hexagonal La2O3 in P-3m1, Al on La's site next to a vacancy of O, charge -2, spin 1, on the O site with 4 La at a mean 2.39 Å, about C1 symmetry, nucleus: La with 7 O at 2.31 to 2.75 Å, 8.73 Å from the atom with the most spin / HSE06 (remark: hardly checked against measurements for such a metal; the ground state is unsure; probably depends on the cell's size; the orbital term is left out, and may be large; the isotropic part lacks core polarization) / ¹³⁹La isotropic hyperfine coupling constant: 13.1 MHz / anisotropic ¹³⁹La hyperfine coupling constant b (A∥ = a + 2b): -0.25 MHz